Computed values

r²SCAN with HSE06 band edges gives Zn-site Al in zinc silicate phase III (remark: further charges may be stable) a transition level above valence band (+1/0) of 4.58 eV and a transition level below conduction band (+1/0) of 0.12 eV. r²SCAN gives the Al4AuScGe2(10-11) surface (R-3m, no. 166) (outermost layer Al, subsurface Ge) a work function of 4.64 eV. r²SCAN+rVV10 with HSE06 band edges gives a H interstitial in magnesium telluromolybdate (P21212, no. 18) a zero phonon line (hole capture at charge 0) of 2.78 eV, a relaxation energy (hole capture at charge 0) of 1.09 eV, a mean phonon energy (hole capture at charge 0) of 73 meV, a lower bound on the Huang Rhys factor (hole capture at charge 0) of 14.9, a classical barrier to nonradiative capture (hole capture at charge 0) of 0.65 eV and an emission peak if radiative (hole capture at charge 0) of 1.69 eV. r²SCAN+U gives FePdTeO6 (P42nm) a magnetisation of 0.46 T. r²SCAN with HSE06 band edges gives Mg-site vanadium in ZnMg2O3 (Cmc21, no. 36) (remark: further charges may be stable) a unpaired electrons (charge +3) of 0.00, a unpaired electrons (charge +2) of 1 and a unpaired electrons (charge +1) of 2. r²SCAN with HSE06 band edges predicts that Al on Ge's site in Ca4GeP4 (P42/nmc) (in the growth that favours it most) (remark: further charges may be stable) has a formation energy with Fermi level at valence band top (charge +1) of 1.12 eV and a formation energy with Fermi level at valence band top (charge -1) of 0.99 eV. r²SCAN gives HfSr2O4 (I41/acd, no. 142) a formation energy of -3.44 eV per atom. r²SCAN gives the (01-1) surface of HfTi3O8 (P-1) (ending in TiO over half a plane of O and 2 O) a tensile surface stress averaged over directions of 0.3 N/m.